DFT-r2SCAN run on Zr2Ti4C3S3 (C2/c, monoclinic) finished: volume = 13.5 Å³ per atom
DFT-r2SCAN run on Pr2SbO5F (P21/c, monoclinic) finished: volume = 13.2 Å³ per atom